Relaxed structures from a DFT study of these cases:
- an O dangling bond (backed by two Al) with added H near the interface of amorphous Al2O3 on monolayer MoS2
- an O dangling bond (backed by two Al) near the interface of amorphous Al2O3 on monolayer MoS2

They can include metastable forms and reference structures, such as a clean host or a free molecule. Learned potentials proposed many of the starting structures, and made any amorphous part.

A periodic cell (Al60H7Mo16O94S32, charge +1), relaxed in r2SCAN+rVV10:
209
Lattice="12.6898 0 0 0 10.9897 0 0 0 19.6064" pbc="T T T"
S 8.41 4.604 1.649
S 0.471 1.848 1.734
S 3.653 1.844 1.67
S 10.002 1.847 1.661
S 6.825 1.856 1.655
S 2.066 4.594 1.685
S 5.237 4.603 1.661
S 11.596 4.6 1.653
S 0.496 7.359 1.671
S 3.656 7.356 1.687
S 6.818 7.352 1.667
S 9.993 7.358 1.654
S 2.082 10.085 1.701
S 5.228 10.087 1.685
S 8.408 10.094 1.667
S 11.576 10.088 1.695
Mo 5.248 0.941 3.221
Mo 8.406 0.94 3.214
Mo 11.57 0.93 3.244
Mo 0.475 3.697 3.249
Mo 3.661 3.681 3.225
Mo 6.829 3.688 3.212
Mo 10 3.692 3.205
Mo 2.073 6.422 3.231
Mo 5.239 6.424 3.227
Mo 8.41 6.432 3.208
Mo 11.585 6.436 3.202
Mo 6.829 9.185 3.228
Mo 9.991 9.18 3.231
Mo 2.078 0.925 3.255
Mo 0.481 9.181 3.252
Mo 3.653 9.18 3.269
S 0.47 1.858 4.788
S 3.68 1.85 4.762
S 6.833 1.863 4.778
S 9.984 1.871 4.76
S 2.081 4.596 4.789
S 5.252 4.591 4.778
S 8.415 4.601 4.769
S 11.568 4.623 4.75
S 0.476 7.327 4.772
S 3.66 7.325 4.796
S 6.83 7.346 4.774
S 10.001 7.344 4.76
S 2.061 10.104 4.794
S 5.26 10.111 4.793
S 8.412 10.106 4.784
S 11.564 10.085 4.791
H 8.251 7.035 6.782
H 9.236 2.294 7.225
H 3.283 2.272 7.267
O 2.299 2.561 7.261
O 11.349 3.492 7.276
O 2.385 10.791 7.304
O 11.617 6.545 7.637
O 10.531 9.115 7.604
O 4.748 1.97 7.707
O 8.49 6.863 7.704
O 12.383 0.577 7.754
O 0.726 8.828 7.774
O 9.548 1.679 7.898
Al 1.444 1.143 8.036
O 6.641 4.489 7.963
O 1.048 5.284 7.994
O 3.825 4.708 8.061
Al 11.978 4.868 8.08
Al 12.006 9.834 8.149
Al 11.43 2.038 8.23
Al 0.779 7.091 8.242
O 2.715 7.504 8.211
Al 10.207 7.515 8.158
Al 2.507 9.324 8.317
Al 5.235 3.546 8.359
Al 2.14 3.954 8.415
O 4.634 9.811 8.351
O 5.602 7.049 8.545
Al 5.182 0.527 8.625
Al 7.109 6.005 8.589
Al 3.929 6.345 8.709
O 0.497 2.693 9.026
O 6.84 1.02 9.076
Al 5.553 8.652 9.328
Al 8.55 1.373 9.352
O 2.348 1.021 9.571
O 11.536 4.817 9.814
O 10.087 7.214 9.866
O 0.238 7.262 9.942
O 12.021 9.852 9.938
O 10.957 1.902 9.982
O 9.38 0.017 10.123
O 5.22 3.316 10.145
O 2.565 3.668 10.105
O 2.18 9.566 10.131
O 6.918 9.27 10.21
O 7.594 6.133 10.287
O 4.855 0.476 10.436
Al 1.526 2.27 10.546
O 3.657 6.096 10.465
O 8.009 2.534 10.601
Al 11.676 3.328 10.731
Al 11.515 6.41 10.727
Al 11.239 0.235 10.776
Al 6.187 1.857 10.815
O 4.671 8.49 10.848
Al 0.599 8.801 10.837
Al 3.122 0.07 10.872
Al 3.943 4.378 11.048
Al 8.244 10.071 11.043
O 0.235 0.805 11.325
Al 8.907 7.129 11.293
Al 3.421 7.496 11.584
Al 5.63 9.882 11.706
O 0.439 3.164 11.771
Al 6.806 5.574 11.756
O 9.166 8.813 11.832
O 7.045 0.13 11.948
Al 8.789 3.088 12.049
O 10.488 3.55 12.041
O 2.596 1.604 12.079
O 10.224 6.232 12.076
O 1.763 7.892 12.083
O 5.285 4.908 12.227
O 12.55 5.65 12.197
O 12.049 8.36 12.242
O 3.896 10.281 12.362
O 10.664 10.794 12.459
O 5.856 2.23 12.581
O 2.842 4.325 12.582
O 7.673 4.285 12.671
O 7.706 6.767 12.711
Al 0.771 1.466 12.868
Al 0.979 4.37 13.034
Al 10.57 9.072 13.005
Al 10.914 4.956 13.09
Al 0.466 7.121 13.078
O 8.805 1.755 13.172
O 6.191 8.977 13.164
O 3.999 7.071 13.275
Al 3.195 2.651 13.548
Al 7.061 1.198 13.583
Al 6.06 3.772 13.646
Al 10.31 1.007 13.668
Al 3.146 10.77 13.819
O 1.408 10.965 13.775
O 11.998 1.5 14.034
Al 3.363 5.539 13.97
O 1.461 2.804 14.077
Al 8.063 5.713 14.091
O 1.54 5.825 14.088
Al 4.892 8.336 14.136
O 12.16 4.307 14.263
O 9.61 4.819 14.3
O 4.313 3.837 14.43
O 9.459 8.595 14.444
O 3.737 1.244 14.606
O 12.089 7.103 14.607
Al 7.47 9.091 14.725
O 6.853 2.575 14.786
O 6.513 5.216 14.786
O 11.707 9.696 14.842
O 6.939 10.858 14.769
O 3.628 9.436 14.892
Al 0.237 10.913 15.07
O 9.776 0.382 15.178
Al 12.579 2.791 15.336
O 6.006 8.194 15.475
Al 0.046 5.602 15.617
O 8.415 6.553 15.712
Al 10.089 7.092 15.737
O 3.617 5.813 15.782
Al 12.524 8.328 15.935
Al 9.896 4.316 16.01
Al 10.018 9.752 15.985
O 0.484 1.257 16.233
O 10.786 2.783 16.176
Al 4.422 4.285 16.192
O 1.104 9.606 16.224
Al 4.071 1.395 16.359
O 0.667 4.073 16.431
O 10.996 5.644 16.369
O 8.236 9.58 16.401
Al 2.854 9.483 16.473
Al 9.841 1.36 16.636
Al 7.012 2.715 16.552
Al 7.07 5.477 16.579
O 0.958 6.965 16.567
Al 7.058 10.968 16.611
O 10.89 8.312 16.732
O 5.723 1.271 16.85
O 3.346 2.973 16.773
O 8.323 4.099 16.754
O 5.894 4.045 17.027
O 8.153 1.4 17.105
Al 2.623 6.569 17.082
O 3.003 0.159 17.163
Al 5.552 8.041 17.167
O 3.619 8.102 17.296
O 10.579 10.959 17.442
Al 1.96 3.78 17.573
Al 1.35 0.738 17.654
O 6.297 6.613 17.673
O 5.941 9.752 17.673
H 11.319 10.85 18.061
O 2.576 5.253 18.197
H 5.353 10.234 18.265
O 1.526 2.32 18.537
O 0.407 10.822 18.787
H 0.474 9.868 18.853
H 1.044 2.333 19.381

A periodic cell (Al60H7Mo16O94S32, net moment 1 μB), relaxed in r2SCAN+rVV10:
209
Lattice="12.6898 0 0 0 10.9897 0 0 0 19.6064" pbc="T T T"
S 3.623 1.753 1.623
S 6.793 1.761 1.611
S 9.969 1.758 1.614
S 2.033 4.497 1.639
S 5.206 4.506 1.618
S 8.379 4.51 1.606
S 11.566 4.504 1.608
S 0.463 7.256 1.611
S 3.63 7.252 1.626
S 6.79 7.255 1.62
S 9.962 7.262 1.609
S 2.054 9.993 1.636
S 5.205 9.996 1.625
S 8.377 9.999 1.616
S 11.539 9.997 1.635
S 0.44 1.763 1.682
Mo 2.045 0.833 3.195
Mo 5.212 0.842 3.173
Mo 8.376 0.843 3.165
Mo 11.543 0.836 3.188
Mo 0.446 3.603 3.208
Mo 3.626 3.586 3.183
Mo 6.798 3.592 3.17
Mo 9.971 3.602 3.163
Mo 2.044 6.332 3.176
Mo 5.21 6.331 3.18
Mo 8.381 6.337 3.164
Mo 11.556 6.341 3.154
Mo 0.45 9.084 3.178
Mo 3.627 9.08 3.195
Mo 6.797 9.09 3.178
Mo 9.961 9.088 3.181
S 0.444 1.759 4.746
S 3.632 1.752 4.726
S 6.8 1.762 4.73
S 9.957 1.774 4.712
S 2.048 4.508 4.747
S 5.218 4.498 4.735
S 8.385 4.508 4.727
S 11.54 4.533 4.715
S 0.449 7.243 4.721
S 3.627 7.24 4.743
S 6.799 7.254 4.731
S 9.973 7.253 4.716
S 2.032 9.99 4.728
S 5.216 10.007 4.739
S 8.38 10.009 4.738
S 11.547 9.993 4.737
H 8.296 7.014 6.793
H 9.283 1.905 7.073
O 2.227 2.547 7.311
O 11.368 3.466 7.278
H 3.874 2.031 7.436
O 2.566 10.659 7.389
O 10.521 9.11 7.618
O 4.834 1.97 7.728
O 11.616 6.503 7.695
O 8.522 6.858 7.721
O 12.494 0.578 7.809
O 0.635 8.782 7.786
Al 1.616 1.035 7.944
O 9.648 1.534 7.88
O 6.729 4.473 7.975
O 3.899 4.737 8.05
O 1.059 5.263 8.026
Al 11.992 4.801 8.149
O 5.256 9.834 8.127
O 2.696 7.491 8.221
Al 10.222 7.518 8.192
Al 11.964 9.857 8.187
Al 11.484 2.03 8.256
Al 2.229 3.963 8.34
Al 0.698 7.037 8.262
Al 2.297 9.233 8.334
Al 5.306 3.612 8.4
Al 5.449 0.479 8.614
Al 7.168 5.991 8.611
O 5.656 7.013 8.563
Al 3.961 6.383 8.716
O 6.978 1.175 9.113
O 0.253 2.818 9.265
Al 5.72 8.648 9.283
Al 8.755 1.449 9.444
O 2.281 1.067 9.59
O 11.45 4.848 9.858
O 10.081 7.27 9.91
O 10.78 1.904 9.99
O 0.223 7.267 9.976
O 12.008 9.862 9.973
O 2.578 3.691 10.063
O 2.154 9.578 10.122
O 5.25 3.339 10.155
O 9.4 10.959 10.18
O 7.622 6.139 10.316
O 6.996 9.209 10.331
O 4.898 0.456 10.356
Al 1.495 2.332 10.54
O 3.682 6.12 10.465
O 8.084 2.595 10.665
Al 11.72 3.296 10.685
O 4.666 8.551 10.727
Al 3.14 0.107 10.814
Al 11.212 0.239 10.816
Al 6.284 1.902 10.816
Al 11.493 6.414 10.752
Al 0.579 8.813 10.865
Al 3.944 4.397 11.041
Al 8.283 10.075 11.134
O 0.158 0.876 11.348
Al 8.917 7.17 11.339
Al 3.444 7.557 11.54
Al 5.646 9.901 11.657
O 0.463 3.204 11.831
Al 6.82 5.6 11.777
O 7.057 0.178 11.945
O 9.203 8.828 11.939
O 2.604 1.629 12.079
Al 8.847 3.14 12.113
O 10.554 3.541 12.075
O 10.22 6.239 12.112
O 1.785 7.916 12.077
O 5.295 4.928 12.234
O 12.557 5.684 12.227
O 12.079 8.4 12.294
O 3.901 10.306 12.308
O 10.662 10.821 12.515
O 5.88 2.261 12.576
O 2.859 4.347 12.572
O 7.689 4.32 12.706
O 7.702 6.798 12.744
Al 0.762 1.526 12.865
Al 0.999 4.408 13.059
Al 10.948 4.964 13.103
Al 0.498 7.146 13.094
O 6.191 9.027 13.143
Al 10.62 9.109 13.091
O 8.817 1.793 13.222
O 4.032 7.115 13.233
Al 3.202 2.677 13.543
Al 7.07 1.226 13.588
Al 10.324 1.048 13.706
Al 6.067 3.794 13.653
O 1.409 0.014 13.758
Al 3.149 10.809 13.765
Al 3.404 5.576 13.937
O 12.012 1.535 14.068
O 1.486 2.839 14.11
Al 8.081 5.72 14.103
O 1.583 5.865 14.083
Al 4.907 8.377 14.114
O 12.187 4.345 14.304
O 9.629 4.815 14.313
O 4.324 3.861 14.426
O 9.476 8.605 14.508
O 3.76 1.262 14.583
O 12.119 7.127 14.63
Al 7.49 9.116 14.733
O 6.846 2.594 14.797
O 6.522 5.236 14.799
O 11.714 9.718 14.842
O 6.97 10.881 14.775
O 3.638 9.475 14.851
Al 0.248 10.944 15.059
O 9.799 0.407 15.215
Al 12.605 2.819 15.36
O 6.02 8.226 15.459
Al 0.047 5.627 15.651
O 8.43 6.555 15.731
O 3.654 5.858 15.752
Al 10.089 7.129 15.77
Al 12.544 8.351 15.946
Al 9.904 4.34 16.028
Al 10.024 9.781 16.032
O 0.499 1.275 16.243
O 10.799 2.811 16.211
Al 4.426 4.317 16.19
O 1.125 9.623 16.192
Al 4.084 1.416 16.337
O 10.997 5.676 16.391
Al 2.872 9.514 16.436
O 8.241 9.604 16.429
O 0.676 4.101 16.468
Al 7.066 0.003 16.621
Al 7.014 2.735 16.562
Al 7.073 5.492 16.587
O 0.975 6.984 16.589
Al 9.854 1.389 16.672
O 5.731 1.291 16.849
O 3.356 2.989 16.755
O 8.327 4.113 16.766
O 10.916 8.344 16.759
O 5.894 4.065 17.034
O 3.02 0.179 17.145
O 8.159 1.424 17.12
Al 2.655 6.595 17.058
Al 5.562 8.067 17.151
O 3.635 8.136 17.264
O 10.577 10.981 17.486
Al 1.99 3.797 17.583
Al 1.375 0.758 17.656
O 6.298 6.639 17.663
O 5.941 9.775 17.666
H 11.342 10.867 18.076
O 2.65 5.269 18.16
H 5.363 10.243 18.277
O 1.559 2.335 18.542
O 0.404 10.829 18.75
H 0.526 9.892 18.904
H 1.076 2.34 19.388

A periodic cell (Al60H7Mo16O94S32, charge +1), relaxed in r2SCAN+rVV10:
209
Lattice="12.6898 0 0 0 10.9897 0 0 0 19.6064" pbc="T T T"
S 3.478 2.725 1.648
S 6.654 2.708 1.607
S 9.845 2.696 1.635
S 5.057 5.475 1.621
S 8.243 5.456 1.605
S 11.429 5.464 1.643
S 6.638 8.21 1.629
S 9.838 8.216 1.632
S 8.245 10.939 1.633
S 0.305 2.715 1.711
S 1.884 5.484 1.675
S 0.319 8.231 1.696
S 3.467 8.222 1.684
S 5.054 10.94 1.654
S 11.42 10.952 1.698
S 1.902 10.958 1.777
Mo 5.084 1.801 3.183
Mo 8.236 1.793 3.173
Mo 11.403 1.791 3.242
Mo 6.65 4.543 3.165
Mo 9.827 4.54 3.176
Mo 0.307 4.558 3.235
Mo 3.494 4.563 3.197
Mo 1.896 7.299 3.248
Mo 5.07 7.29 3.206
Mo 8.238 7.29 3.164
Mo 11.404 7.288 3.208
Mo 6.658 10.038 3.198
Mo 9.818 10.034 3.217
Mo 1.917 1.839 3.267
Mo 0.283 10.036 3.296
Mo 3.515 10.031 3.277
S 6.663 2.72 4.734
S 9.791 2.722 4.746
S 3.552 2.752 4.741
S 8.231 5.454 4.711
S 6.669 8.201 4.75
S 9.8 8.186 4.749
S 0.3 2.729 4.799
S 1.911 5.459 4.789
S 5.091 5.458 4.752
S 11.381 5.455 4.754
S 0.28 8.175 4.806
S 3.503 8.186 4.809
S 1.923 10.984 4.801
S 5.113 10.979 4.782
S 8.231 10.963 4.756
S 11.359 10.956 4.81
O 2.008 10.977 6.335
H 8.533 6.487 6.762
H 9.191 1.982 7.131
H 3.346 2.125 7.261
O 2.36 2.437 7.257
O 11.389 3.343 7.302
O 10.701 8.914 7.614
O 4.765 1.788 7.682
O 11.776 6.407 7.703
O 8.634 6.619 7.72
O 12.388 0.407 7.757
Al 1.358 1.119 7.938
O 9.549 1.465 7.863
O 0.98 8.774 7.905
O 6.717 4.306 7.973
O 3.92 4.499 8.086
Al 12.069 4.69 8.104
O 1.143 5.096 8.072
Al 11.37 1.857 8.194
Al 10.325 7.347 8.201
Al 12.125 9.658 8.204
Al 0.876 6.91 8.308
Al 5.326 3.339 8.353
Al 2.248 3.781 8.446
O 2.801 7.251 8.361
O 4.457 9.618 8.403
Al 5.169 0.37 8.622
Al 7.21 5.815 8.592
O 5.677 6.865 8.553
Al 2.653 9.011 8.619
Al 4.045 6.098 8.772
O 6.859 0.752 9.014
O 0.551 2.478 9.004
Al 8.557 1.11 9.316
Al 5.556 8.45 9.338
O 2.347 0.634 9.351
O 11.606 4.611 9.831
O 10.166 7.011 9.903
O 10.985 1.685 9.956
O 0.321 7.067 9.995
O 12.078 9.613 9.98
O 5.32 3.098 10.137
O 2.671 3.329 10.094
O 9.41 10.766 10.106
O 6.921 9.07 10.202
O 7.653 5.919 10.304
O 2.246 9.331 10.33
O 4.854 0.335 10.394
Al 1.554 1.959 10.486
O 3.728 5.815 10.508
O 8.031 2.248 10.594
Al 11.727 3.102 10.721
Al 11.281 0.01 10.764
Al 6.214 1.62 10.829
Al 11.586 6.191 10.763
O 4.696 8.229 10.859
Al 0.628 8.58 10.938
Al 3.178 10.858 10.89
Al 8.286 9.832 11.046
Al 4.019 4.092 11.064
O 0.291 0.583 11.274
Al 8.974 6.883 11.324
Al 3.466 7.212 11.631
O 0.503 2.922 11.734
Al 6.873 5.309 11.764
Al 5.698 9.578 11.766
O 9.195 8.577 11.853
O 2.638 1.33 11.99
Al 8.837 2.809 12.034
O 10.532 3.292 12.031
O 7.065 10.852 11.958
O 10.287 5.978 12.098
O 5.351 4.641 12.248
O 12.608 5.389 12.213
O 1.818 7.616 12.158
O 12.094 8.092 12.285
O 4.016 10.084 12.364
O 10.721 10.547 12.443
O 5.877 1.968 12.593
O 2.911 4.035 12.579
O 7.731 4.006 12.664
O 7.775 6.491 12.731
Al 0.811 1.208 12.835
Al 1.037 4.09 13.028
Al 10.623 8.834 13.045
Al 10.967 4.685 13.1
Al 0.521 6.835 13.122
O 8.846 1.476 13.156
O 6.254 8.661 13.187
O 4.065 6.78 13.3
Al 3.262 2.367 13.531
Al 7.1 0.924 13.595
Al 10.355 0.744 13.668
Al 6.113 3.509 13.661
O 1.466 10.687 13.711
Al 3.206 10.468 13.82
O 12.049 1.228 14.009
O 1.522 2.508 14.04
Al 3.424 5.243 13.989
Al 8.125 5.437 14.109
O 1.602 5.524 14.101
Al 4.966 8.024 14.176
O 12.216 4.015 14.261
O 9.666 4.537 14.311
O 4.36 3.554 14.447
O 9.491 8.323 14.455
O 3.772 0.957 14.594
O 12.139 6.802 14.629
Al 7.537 8.806 14.748
O 6.906 2.3 14.786
O 6.573 4.941 14.792
O 11.741 9.41 14.805
O 6.986 10.573 14.77
O 3.703 9.145 14.888
Al 0.308 10.599 15.028
O 9.818 0.102 15.167
Al 12.623 2.487 15.33
O 6.075 7.911 15.51
Al 0.096 5.297 15.637
O 8.473 6.269 15.731
O 3.675 5.53 15.791
Al 10.145 6.797 15.763
Al 12.58 8.028 15.946
Al 9.944 4.022 16.021
Al 10.061 9.473 15.995
O 1.181 9.279 16.108
O 0.535 0.939 16.208
O 10.832 2.486 16.169
Al 4.447 3.991 16.225
Al 4.106 1.091 16.355
O 0.714 3.758 16.43
O 11.048 5.345 16.387
O 8.283 9.305 16.416
Al 2.908 9.18 16.465
Al 9.884 1.065 16.64
Al 7.055 2.429 16.556
Al 7.115 5.19 16.594
O 1.004 6.656 16.589
Al 7.098 10.684 16.62
O 10.946 8.033 16.728
O 5.762 0.985 16.837
O 3.381 2.661 16.776
O 8.368 3.81 16.758
O 5.936 3.757 17.028
O 8.195 1.115 17.104
Al 2.675 6.269 17.096
Al 5.608 7.754 17.2
O 3.03 10.846 17.156
O 3.667 7.806 17.298
O 10.617 10.658 17.43
Al 2 3.462 17.582
Al 1.375 0.434 17.658
O 6.347 6.321 17.692
O 5.979 9.473 17.687
H 11.377 10.501 18.023
O 2.649 4.927 18.18
H 5.429 9.947 18.321
O 1.544 2.007 18.548
O 0.363 10.435 18.633
H 0.586 9.7 19.206
H 1.026 2.1 19.367

A periodic cell (Al60H7Mo16O94S32, net moment 1 μB), relaxed in r2SCAN+rVV10:
209
Lattice="12.6898 0 0 0 10.9897 0 0 0 19.6064" pbc="T T T"
S 3.601 1.885 1.608
S 6.772 1.89 1.595
S 9.947 1.887 1.601
S 2.008 4.631 1.623
S 5.182 4.638 1.599
S 8.357 4.639 1.589
S 11.543 4.638 1.594
S 0.441 7.396 1.6
S 3.605 7.388 1.616
S 6.767 7.386 1.606
S 9.94 7.396 1.596
S 2.033 10.125 1.639
S 5.182 10.123 1.616
S 8.356 10.128 1.605
S 11.514 10.126 1.631
S 0.413 1.893 1.674
Mo 9.948 3.732 3.149
Mo 11.535 6.475 3.141
Mo 2.023 0.971 3.185
Mo 5.194 0.974 3.16
Mo 8.354 0.974 3.154
Mo 11.518 0.966 3.18
Mo 0.424 3.737 3.191
Mo 3.604 3.719 3.166
Mo 6.774 3.722 3.154
Mo 2.019 6.467 3.165
Mo 5.188 6.461 3.167
Mo 8.36 6.466 3.15
Mo 0.425 9.217 3.178
Mo 3.607 9.21 3.194
Mo 6.777 9.217 3.169
Mo 9.937 9.217 3.175
S 0.419 1.892 4.736
S 3.621 1.885 4.709
S 6.777 1.894 4.719
S 9.932 1.906 4.705
S 2.024 4.642 4.734
S 5.193 4.627 4.722
S 8.362 4.636 4.712
S 11.518 4.669 4.702
S 0.426 7.373 4.718
S 3.604 7.368 4.735
S 6.777 7.38 4.72
S 9.95 7.378 4.708
S 2.006 10.131 4.735
S 5.2 10.141 4.733
S 8.357 10.14 4.73
S 11.521 10.127 4.736
H 8.302 6.979 6.766
H 9.131 2.028 7.092
H 3.235 2.27 7.281
O 2.261 2.572 7.312
O 11.369 3.472 7.301
O 2.343 10.825 7.41
O 10.546 9.099 7.62
O 4.728 1.968 7.745
O 11.648 6.542 7.663
O 8.509 6.847 7.703
O 12.359 0.579 7.784
O 0.757 8.848 7.814
O 9.504 1.612 7.876
O 6.645 4.489 7.99
O 1.066 5.282 8.027
Al 1.361 1.217 8.131
O 3.848 4.715 8.083
Al 11.995 4.853 8.084
Al 11.323 2.002 8.191
Al 10.224 7.508 8.163
Al 12 9.823 8.173
Al 0.78 7.089 8.259
O 2.725 7.502 8.266
Al 5.248 3.538 8.377
Al 2.183 3.983 8.439
Al 2.52 9.308 8.4
O 4.577 9.822 8.394
Al 7.123 6.008 8.589
O 5.614 7.063 8.559
Al 5.175 0.539 8.657
Al 3.953 6.346 8.734
O 6.839 1.011 9.094
O 0.487 2.68 9.129
Al 5.543 8.659 9.344
Al 8.553 1.348 9.37
O 2.378 1.026 9.592
O 11.567 4.797 9.823
O 10.104 7.186 9.873
O 10.909 1.878 9.953
O 0.252 7.261 9.966
O 12.026 9.842 9.962
O 2.6 3.677 10.127
O 9.378 10.979 10.141
O 5.244 3.316 10.169
O 6.91 9.277 10.217
O 2.184 9.573 10.19
O 7.604 6.131 10.292
O 4.867 0.473 10.47
O 3.689 6.093 10.492
Al 1.579 2.283 10.595
O 8.021 2.517 10.613
Al 11.748 3.267 10.68
Al 11.535 6.377 10.728
Al 11.243 0.226 10.786
Al 6.203 1.857 10.835
Al 3.134 0.068 10.908
O 4.673 8.492 10.868
Al 0.596 8.799 10.866
Al 3.977 4.377 11.074
Al 8.247 10.05 11.06
O 0.218 0.821 11.348
Al 8.933 7.103 11.295
Al 3.43 7.493 11.607
Al 5.641 9.881 11.726
O 0.476 3.17 11.798
Al 6.833 5.557 11.762
O 9.176 8.789 11.834
O 7.063 0.118 11.97
Al 8.832 3.072 12.044
O 10.54 3.51 12.017
O 2.616 1.6 12.097
O 10.245 6.199 12.081
O 1.773 7.88 12.11
O 12.574 5.646 12.216
O 5.312 4.903 12.255
O 12.062 8.361 12.276
O 3.914 10.278 12.392
O 10.666 10.782 12.474
O 5.872 2.22 12.602
O 2.87 4.318 12.605
O 7.703 4.264 12.666
O 7.736 6.746 12.717
Al 0.77 1.468 12.884
Al 10.571 9.063 13.008
Al 1.004 4.368 13.056
Al 10.945 4.912 13.079
Al 0.475 7.114 13.101
O 8.829 1.748 13.179
O 6.214 8.965 13.173
O 4.018 7.069 13.292
Al 7.087 1.189 13.598
Al 3.216 2.644 13.577
Al 10.329 0.998 13.685
Al 6.086 3.762 13.664
Al 3.161 10.76 13.848
O 1.425 10.962 13.78
Al 3.39 5.533 13.987
O 12.013 1.495 14.054
O 1.484 2.795 14.099
Al 8.104 5.686 14.088
O 1.563 5.817 14.111
Al 4.919 8.33 14.151
O 12.186 4.294 14.277
O 9.64 4.77 14.294
O 9.478 8.591 14.45
O 4.338 3.828 14.455
O 3.754 1.234 14.629
O 12.107 7.097 14.633
Al 7.497 9.084 14.738
O 6.882 2.564 14.799
O 6.552 5.202 14.787
O 6.96 10.848 14.783
O 3.664 9.432 14.914
O 11.723 9.696 14.879
Al 0.269 10.895 15.089
O 9.788 0.377 15.192
Al 12.602 2.778 15.356
O 6.035 8.187 15.488
Al 0.07 5.59 15.633
O 8.46 6.528 15.704
Al 10.128 7.079 15.741
O 3.652 5.816 15.787
Al 9.921 4.297 16.014
Al 12.55 8.32 15.964
Al 10.045 9.746 16.003
O 0.514 1.245 16.243
O 10.812 2.768 16.197
Al 4.432 4.28 16.224
O 1.148 9.58 16.201
Al 4.094 1.382 16.383
O 0.69 4.062 16.448
O 11.02 5.624 16.374
O 8.261 9.568 16.411
Al 2.887 9.474 16.495
Al 7.035 2.7 16.566
Al 7.101 5.46 16.578
O 0.981 6.949 16.589
Al 7.082 10.955 16.628
Al 9.865 1.345 16.658
O 10.91 8.296 16.747
O 3.365 2.957 16.788
O 8.348 4.082 16.759
O 5.748 1.261 16.861
O 5.918 4.034 17.03
O 8.175 1.387 17.121
Al 2.652 6.563 17.09
O 3.021 0.149 17.185
Al 5.584 8.026 17.181
O 3.65 8.09 17.308
O 10.597 10.938 17.453
Al 1.982 3.768 17.593
Al 1.372 0.739 17.674
O 6.331 6.595 17.668
O 5.965 9.736 17.683
H 11.356 10.812 18.052
O 2.637 5.234 18.182
H 5.445 10.184 18.36
O 1.543 2.315 18.549
O 0.359 10.804 18.716
H 0.555 9.93 19.053
H 1.051 2.324 19.394
